PtCl2(CO)2* on Si-terminated PtSi(011) (setting with b < a < c) was studied in detailed balance with unit sticking on r2SCAN+rVV10//rev-vdW-DF2 (remark: the same calculation in rev-vdW-DF2 missed its lab check on binding energies; a pose with a barely broken bond is lower; some starts fell apart, so it may be short-lived), where its log10 of the desorption rate constant in s⁻¹ (200 °C) equals -4.4, its log10 of the desorption rate constant in s⁻¹ (300 °C) equals -0.7 and its log10 of the desorption rate constant in s⁻¹ (400 °C) equals 1.8.
Within detailed balance with unit sticking on rev-vdW-DF2, NH3 on the (211) surface of iridium (remark: this method missed its lab check on binding energies) is found to have a log10 of the desorption rate constant in s⁻¹ (200 °C) of 1.0, a log10 of the desorption rate constant in s⁻¹ (300 °C) of 3.4 and a log10 of the desorption rate constant in s⁻¹ (400 °C) of 5.2.
CH3CHO on the (110) surface of molybdenum was studied in detailed balance with unit sticking on r2SCAN+rVV10//rev-vdW-DF2 (remark: the same calculation in rev-vdW-DF2 missed its lab check on binding energies), where its log10 of the desorption rate constant in s⁻¹ (200 °C) equals -7.5, its log10 of the desorption rate constant in s⁻¹ (300 °C) equals -3.1 and its log10 of the desorption rate constant in s⁻¹ (400 °C) equals 0.0.
Al(CH3CH(CH2)CH3)2Br/Al3Ti(110) (Al-terminated) was studied in detailed balance with unit sticking on rev-vdW-DF2 (remark: this method missed its lab check on binding energies; some starts fell apart, so it may be short-lived), where its log10 of the desorption rate constant in s⁻¹ (200 °C) equals 4.6, its log10 of the desorption rate constant in s⁻¹ (300 °C) equals 7.0 and its log10 of the desorption rate constant in s⁻¹ (400 °C) equals 8.7.
cyclo[C(CH2CH3)(SiH3)CHCHCHCH] adsorbate on the Ru/Si-terminated (110) facet of RuSi (CsCl type) was studied in detailed balance with unit sticking on rev-vdW-DF2 (remark: this method missed its lab check on binding energies), where its log10 of the desorption rate constant in s⁻¹ (200 °C) equals -6.6, its log10 of the desorption rate constant in s⁻¹ (300 °C) equals -1.9 and its log10 of the desorption rate constant in s⁻¹ (400 °C) equals 1.3.
SiBr2 adsorbed on Si-terminated ZrSi2(021) (axes c < a < b) was studied in detailed balance with unit sticking on optB88-vdW//rev-vdW-DF2 (remark: the same calculation in rev-vdW-DF2 missed its lab check on binding energies; some starts fell apart, so it may be short-lived), where its log10 of the desorption rate constant in s⁻¹ (200 °C) equals -6.9, its log10 of the desorption rate constant in s⁻¹ (300 °C) equals -2.8 and its log10 of the desorption rate constant in s⁻¹ (400 °C) equals 0.1.
CH3Br on Si-terminated TiSi(210) (b < c < a setting) was studied in detailed balance with unit sticking on r2SCAN+rVV10//rev-vdW-DF2 (remark: the same calculation in rev-vdW-DF2 missed its lab check on binding energies), where its log10 of the desorption rate constant in s⁻¹ (200 °C) equals 6.9, its log10 of the desorption rate constant in s⁻¹ (300 °C) equals 8.3 and its log10 of the desorption rate constant in s⁻¹ (400 °C) equals 9.2.
C2H6 adsorbed on Si-terminated tetragonal MoSi2(112) was studied in detailed balance with unit sticking on rev-vdW-DF2 (remark: this method missed its lab check on binding energies), where its log10 of the desorption rate constant in s⁻¹ (200 °C) equals 11.8, its log10 of the desorption rate constant in s⁻¹ (300 °C) equals 12.0 and its log10 of the desorption rate constant in s⁻¹ (400 °C) equals 12.2.